Computed values

## pristine Pd(111), surface Pd atom (bonded to 9 Pd, and to W of the adsorbate; 0.1 Å above the adsorbate-free surface's top heavy atom; one of 2 alike) beside the adsorbed product of the step WCl5 → WCl4* + Cl*, coverage 0.95 per nm²
r2SCAN ΔSCF on r2SCAN+rVV10 geometries results
remark: its lab check passed, but had no case like this; the product may have lower forms
core-level Pd 3d5/2 binding energy (from the Fermi level, calibrated to one measured line): 335.03 eV
core-level Pd 3d5/2 binding-energy shift (relative to the substrate's own line): -0.05 eV
initial-state part of the Pd 3d5/2 shift (relative to the substrate's own line): -0.41 eV
final-state (screening) part of the Pd 3d5/2 shift (relative to the substrate's own line): 0.36 eV

## C in Fd-3m, As on C's site next to Mg on C's site, charge 0, spin 1/2, about C3v symmetry, nucleus: C with 3 C at 1.52 to 1.53 Å and 1 As at 1.83 Å, 1.83 Å from the atom with the most spin, mean of 3 alike
PBEsol on HSE06 geometries results
isotropic ¹³C hyperfine coupling a: 11.5 MHz
axial ¹³C hyperfine coupling b (A∥ = a + 2b): 2.87 MHz
net spin on the atom (in its Voronoi cell): 0.026 electrons

## ligand-exchange reaction SiH$_2$Br$_2$ + SiH$_4$ → SiH$_3$Br + SiH$_3$Br in the gas phase
r2SCAN-D4//ωB97X-D3(BJ) results
remark: not checked against measurements
reaction enthalpy at 298 K: 4.6 kJ/mol

## unsupported 3-cation-layer slab model of the rutile (P42/mnm) SnO$_2$ (101) surface, bare
r2SCAN+rVV10 results
remark: not checked against measurements; the k-mesh can miss a band edge
electron affinity (from the bulk band edge, mean of both faces): 6.14 eV

## cation–anion codoped Pca2₁ ZrO$_2$ (Al on 3.12% of cation sites, Cl on 1.56% of anion sites), stress-free, one quasi-random Zr31AlO63Cl cell, uniform polarization reversal with oxygen crossing the cation planes, through Pbcm
HSE06 on r2SCAN+rVV10 geometries results
remark: not checked against measurements
switching barrier: 160.5 meV per formula unit

## low-density a-InGaZnO$_4$ (ρ = 4.75 g/cm³), O atom (neighbours Ga at 1.85 Å (which has 4 O), Ga at 1.86 Å (4 O), Ga at 1.97 Å (4 O)), defect-free, quenched sample 8, 1 eV broadening, energy scale calibrated to ZnO's measured peak
r2SCAN with half a core hole results
remark: such values missed their lab check; a learned potential made the glass
onset of the O K-edge absorption (where the cross-section reaches 0.25 Mb): 533.03 eV
centroid of the O K-edge absorption (over 528 to 548 eV): 539.20 eV
peak energy of the O K-edge absorption (1st of 2 peaks): 535.4 eV
peak energy of the O K-edge absorption (2nd of 2 peaks): 540.5 eV

## otherwise H-saturated Ge(001)(2×1), reaction SiH3Cl(g) → SiH2Cl* + H* (dissociative adsorption; SiH2Cl goes to the Ge atom and H to the Sn atom) at the two atoms of one dimer (bare Ge and bare Sn), 2.56 nm² cell
transition-state theory on r2SCAN+rVV10 results
remark: this method missed its lab check on barriers
log10 of the rate of crossing the barrier in s⁻¹ (from the gas at 1 Torr, per free site, 300 °C): -1.7
log10 of the rate of crossing the barrier in s⁻¹ (from the gas at 1 Torr, per free site, 400 °C): -1.2
log10 of the rate of crossing the barrier in s⁻¹ (from the gas at 1 Torr, per free site, 500 °C): -0.8
log10 of the rate constant of crossing the barrier in s⁻¹ (from the adsorbed state, 300 °C): 5.0
log10 of the rate constant of crossing the barrier in s⁻¹ (from the adsorbed state, 400 °C): 6.0
log10 of the rate constant of crossing the barrier in s⁻¹ (from the adsorbed state, 500 °C): 6.7

## reaction Ir(Me-amd)(CO)2* → Ir(CO)2* + Me-amd* on Ir(111) precovered with 6.2 CH3 per nm², 1.61 nm² cell, Me-amd: N,N'-dimethylacetamidinate
RPBE//rev-vdW-DF2 results
remark: a lower path may have been missed; the saddle is mainly another motion than the bond's breaking
energy of the transition state relative to the gas-phase reactant: 3.10 eV

## amorphous In-Zn mixed oxide with a molar In-to-Zn ratio of 1:1, Zn atom (neighbours O at 1.88, 1.90 and 1.95 Å; nearest metal In at 3.02 Å; 4.5 Å from the defect) at an O vacancy holding one H (charge 0; as H on metal; the missing O was bonded to 3 In; nearest metals In at 2.0 Å, In at 2.3 Å, Zn at 2.8 Å, In at 2.8 Å and Zn at 3.2 Å)
LAK on r2SCAN geometries results
remark: a learned potential made the glass; it may ionize in a larger cell; this form is never the stable one in HSE06
net s spin on the atom (in its PAW sphere): 0.007 electrons
net p spin on the atom (in its PAW sphere): 0.021 electrons
net d spin on the atom (in its PAW sphere): 0.016 electrons

## α-cristobalite SiO2(101) with 4.9 single silanols per nm², reaction O-ZrI3* + H2O → O-ZrI2(OH)* + HI (co-reactant's ligand exchange; following O-H* + ZrI4 → O-ZrI3* + HI; the grafted Zr is bonded to one O and one OH of the surface), 1.63 nm² cell
r2SCAN+rVV10 results
remark: not checked against measurements
reaction energy (from the separated reactants to the separated products): 0.13 eV
reaction energy (from the separated reactants to the adsorbed products, before desorption): -0.36 eV
desorption energy of the gaseous product: 0.48 eV

## rock-salt MgO, Ge on the Mg site, charge +1, spin 1/2, about Oh symmetry, nucleus: Ge with 6 O at 2.07 to 2.11 Å, part of the defect and with the most spin
DD-PBE0 on HSE06 geometries results
remark: this charge is never the stable one; the isotropic part lacks core polarization
isotropic ⁷³Ge hyperfine coupling a: -1570 MHz
axial ⁷³Ge hyperfine coupling b (A∥ = a + 2b): 0.00 MHz

## reaction in which H$_2$O$_2$ in water oxidizes the germanium–silicon bond of the SiGe model cluster Ge(SiH$_3$)(OH)$_2$-SiH$_3$, 6 further explicit waters, etchant at 1 mol/L, multistep oxidation
PBE0-D3(BJ)/SMD//B3LYP-D4 results
remark: this method missed its lab check; in ωB97M-V/SMD it lies below a neighboring minimum, so is no barrier from that side
Gibbs energy of the first transition state relative to the separated reactants (Si-O forms and 2 H transfers, 25 °C): 67.9 kJ/mol
Gibbs energy of the second transition state relative to the separated reactants (H transfer, 25 °C): 73.5 kJ/mol

## excess In atom in non-crystalline Ru$_{46}$W$_{28}$N$_{26}$, relaxed from the largest voids, mean over sites
RPBE on r2SCAN geometries results
remark: the same calculation in r2SCAN missed its lab check; a learned potential made the glass; other atoms move most in some hops; an estimate, as the glass settled further at some sites; single hops understate the barrier to diffusion
solution energy at the easiest hop's saddle (against bulk In): 3.05 eV

## hydroxyl-terminated α-Al$_2$O$_3$(0001) (15.3 μ-OH/nm²), band of the Mo-O stretch of O bonded to Al and Mo (one mode per cell) at the reacting site after the step O-MoF5* + H2O → O-MoF4(OH)* + HF (earlier: MoF6 binds at O-H and loses F as HF), 1.4 nm² cell
DFT-PBEsol results
remark: not checked against measurements; the product may have lower forms; rough, from few k-points
infrared intensity (per cell, summed over both in-plane directions): 39 km/mol

## cluster of 5 Ni atoms on Si(111) with each top Si atom bonded to one CH$_3$, unreacted with the surface
rev-vdW-DF2 results
remark: the same calculation in r2SCAN+rVV10 missed its lab check; an atom lies within the surface; the lowest form lies wholly beneath the top layer; a larger cell may hold a lower, longer shape; the flat form isn't level
energy of the heaped or upright form less the flat-lying form: -0.13 eV

## antipolar orthorhombic (Pbca) ZrO$_2$ co-doped with 3.12 cat.% Zn and 3.12 cat.% Mo, stress-free, one quasi-random Zr30ZnMoO64 cell
HSE06 on r2SCAN+rVV10 geometries results
remark: not checked against measurements
energy relative to the polar Pca21 phase: -4.4 meV per formula unit

## monoclinic O$_2$Zr in P2$_1$/c, Cr on the Zr site, charge +1, spin 1/2, about C1 symmetry, nucleus: O with 1 Cr at 2.04 Å and 3 Zr at 2.19 to 2.34 Å, 2.04 Å from the atom with the most spin
hybrid DFT (HSE06) results
isotropic ¹⁷O hyperfine coupling a: 1.25 MHz
axial ¹⁷O hyperfine coupling b (A∥ = a + 2b): 4.20 MHz
quadrupole coupling eQVzz/h of ¹⁷O: -2.99 MHz
field-gradient asymmetry η: 0.27
net spin on the atom (in its Voronoi cell): -0.004 electrons
net p spin on the atom (in its PAW sphere): -0.009 electrons

## InP in F-43m, Cu on In's site at the In core of the 90° Shockley partial, Burgers vector 1/6⟨112⟩, line along ⟨110⟩, glide plane (111), core structure: glide set, with the double-period reconstruction, one defect per 16.7 Å of line
HSE06 on r2SCAN geometries results
remark: the same calculation in r2SCAN missed its lab check in Si
binding energy to the dislocation (positive if they attract, Fermi level 0.82 eV above the valence band): 1.53 eV
binding energy to the dislocation (positive if they attract, Fermi level 1.35 eV above the valence band): 0.40 eV

## gas-phase dissociative ionization e⁻ + Mg(OiPr)2 → Mg(OiPr)⁺ (rearranged) + OiPr + 2 e⁻
r2SCAN-D4//ωB97X-D3(BJ) results
remark: not checked against measurements
thermochemical threshold energy at 0 K: 10.96 eV

## gas-phase addition Mo((CH3)3CN)2Cl2 + HCl → Mo((CH3)3CNH)((CH3)3CN)Cl3
PBE0-D3(BJ)//ωB97X-D3(BJ) results
remark: not checked against measurements
reaction enthalpy at 298 K: -70.8 kJ/mol

## bare (001) surface of monoclinic HfO$_2$, F atom (in C5HF6O2; bonded to C; F-C 1.35 Å; one of 3 alike) of reacted hexafluoroacetylacetone (enol) (split into C5HF6O2 (on Hf and O) and H (on O)), coverage 0.95 per nm²
r2SCAN+rVV10 results
remark: the surface is metastable, as it has a lower form; other products may be lower
height above the adsorbate-free surface's top heavy atom: 3.7 Å

## bare tetragonal SrTiO3(001), SrO-ended, ordered monolayer of the alcohol C12H26O (R-OH → RO* + H*, R = dodecyl, H* on a surface anion), 3.3 molecules per nm², 1 per cell
r2SCAN+rVV10 on rev-vdW-DF2 geometries results
remark: this kind of calculation missed its lab check; such changes were mostly too negative
change in work function on coating (the step in the vacuum level, with no band bending): 1.39 eV

## molybdenum substituting for Al at the Σ11 (113)[1-10] symmetric tilt grain boundary in L1₂ Al$_3$Sc, 1.81 solute atoms per nm²
LAK + Landauer transport results
remark: the same calculation in r2SCAN missed its lab check on pure metals' clean boundaries; may not be converged
specific resistance added to the clean boundary's: -0.090 fΩ m²
specific resistance: 1.69 fΩ m²
mean electron reflection probability: 49.1 %
Landauer conductance per area: 0.2906 ×10¹⁵ S/m²

## β-Si$_3$N$_4$(0001) (OH: 6.0 nm⁻², NH: 6.0 nm⁻²), band of the N-H stretch of hydrogen-bonded NH bonded to two Si (one mode per cell) at the reacting site after the step O-H* + HfCl4 → O-HfCl3* + HCl, 1.5 nm² cell
DFT-PBEsol results
remark: not checked against measurements; the product may have lower forms; rough, from few k-points
infrared intensity (per cell, summed over both in-plane directions): 190 km/mol